Computed values

Q: What does DFT-PBEsol give for a (001) slab of orthorhombic dimolybdenum carbide (7.8 Å thick)?
A: The density of states within about 0.2 eV of the Fermi level is 0.758 states/eV per atom.

Task: estimate the DFT-PBE result for the (110) surface of Heusler ScCu2In in Fm-3m (4.5 Å film).
Answer: density of states within about 0.2 eV of the Fermi level 0.755 states/eV per atom

Q: What does DFT (r2SCAN) give for a (11-20) slab of wurtzite aluminum antimonide (8.7 Å thick) (remark: doubtful: it includes the strain energy of another functional's geometry)?
A: The surface energy is 0.59 J/m2.

Task: estimate the DFT-PBE result for a (0001) slab of Fe3Sn in P63/mmc, hexagonal (8.5 Å thick).
Answer: magnetic moment 1.75 μB/atom